Calculated properties

When F_O in low-density a-InGaZnO4 (5.53 g/cm³) (on O site, pre-defect bond distances 1.98 Å to Zn and 2.15/2.40/2.40 Å to In) is calculated with HISS (remark: a learned potential made the glass; not checked against measurements; one site in one model), the V_O filling energy per ½F2 (charge 0 vacant, +1 occupied, ε_F at the CBM, negative if energy is released) is -4.17 eV and the V_O filling energy per ½F2 (charge +2 vacant, +1 occupied, ε_F at the CBM, negative if energy is released) is -4.76 eV.